Simulation summary

1. diamond cubic silicon (Fd3̄m), Li_{Si} center, -1 charge state with 2 unpaired e⁻: HSE06 (partly with r2SCAN force constants) + T-matrix (remark: not checked against measurements; leaves out scattering by the defect's spin or reorientation; rough, as its electronic state depends on the k-points; rough, as an atom is too loosely held to be harmonic) ν_res for phonon scattering 0.94 THz
2. SiI3N(CH3)2 adsorbed on Si-terminated ZrSi2(021) (axes c < a < b): detailed balance with unit sticking on r2SCAN+rVV10//rev-vdW-DF2 (remark: the same calculation in rev-vdW-DF2 missed its lab check on binding energies; some starts fell apart, so it may be short-lived) lg(k_des/s⁻¹) at T = 200 °C 8.4, lg(k_des/s⁻¹) at T = 300 °C 10.1, lg(k_des/s⁻¹) at T = 400 °C 11.2
3. MgO (Fm-3m), cleavage on the (110) plane, cut between atomic planes 1.48 Å apart, with Mg and O outermost on both sides: r²SCAN decohesion stress at 1.05 Å opening without atomic relaxation 27.8 GPa, decohesion stress at 1.4 Å opening without atomic relaxation 19.3 GPa, decohesion stress at 1.9 Å opening without atomic relaxation 10.5 GPa, decohesion stress at 2.6 Å opening without atomic relaxation 4.17 GPa, decohesion stress at 3.6 Å opening without atomic relaxation 1.00 GPa
4. sphalerite-type cadmium telluride, Cu_{Cd} center, growth conditions chosen to minimise the dopant's formation energy, chemical potentials of -0.14 eV (Cu) and -1.03 eV (Cd) referenced to the elements: r2SCAN+rVV10 with HSE06 band edges (remark: not checked against measurements) formation energy at the VBM for charge state 0 0.65 eV, formation energy at the VBM for charge state -1 1.16 eV, ΔHf (EF = E_VBM + Eg/2) 0.38 eV
5. gas-phase dissociative ionization e⁻ + RhCp(C2H4)(CO) → RhCp(C2H4)⁺ + CO + 2 e⁻: B2GP-PLYP-D3(BJ)//ωB97X-D3(BJ) (remark: not checked against measurements) thermochemical reaction threshold ΔE(0 K) 9.04 eV
6. ScF3(100) at its fivefold site, reaction Sc* + F* + Si(CH3)3(OCH3)(g) → Sc(OCH3)* + SiF(CH3)3(g) at a top Sc atom (originally bonded to 5 F), 1.62 nm² cell: RPBE//r2SCAN+rVV10 (remark: not checked against measurements) ΔE_uptake of the ligand 0.05 eV
7. amorphous In-Ga-Zn oxide (In:Ga:Zn = 1:2:1), O atom (bonded to 4 In; 2.54 Å from the defect) at interstitial H (charge +1; as a hydroxyl; nearest metals Ga at 2.4 Å, In at 2.6 Å, In at 2.7 Å, In at 2.9 Å and In at 3.0 Å): r²SCAN (remark: such values missed their lab check; a learned potential made the glass) ¹⁷O quadrupolar coupling constant C_Q 1.88 MHz, asymmetry parameter η of the electric field gradient tensor 0.64
8. gaseous ZrMeCl, name: chloro(methyl)zirconium: PBE0-D3(BJ)//ωB97X-D3(BJ) (remark: not checked against measurements) anion vertical detachment energy 0.97 eV